Simulation summary

[rev-vdW-DF2] H/Si(100)-(2×1) at 1 ML coverage (one H on each dimerized Si), band of the Si-H stretch of SiH bonded to Ru and three Si (one mode per cell) at the reacting site after the step Si-H* + RuCp2 → Si-Ru(C5H5)* + CpH, A_cell = 1.2 nm² (remark: the product may have lower forms): harmonic frequency = 1950 cm-1